Calculated properties

Q: What does DFT-r2SCAN give for GaBP<sub>2</sub> [P-4m2]?
A: The formation energy from the elements is -0.3 eV/atom.

Q: What does DFT-r2SCAN give for Mg<sub>2</sub>CdSe<sub>2</sub>Te [Cmc2<sub>1</sub>] (-3% axial strain in the [100] direction)?
A: The a is 12.74 Å, the unit cell dimension b is 7.630 Å, the cell parameter along the c axis is 7.138 Å, the crystallographic density D<sub>x</sub> is 4.274 g/cm^3, the mean nearest-neighbour (NN) spacing is 2.618 Å and the shortest Mg nearest-neighbour distance is 2.569 Å.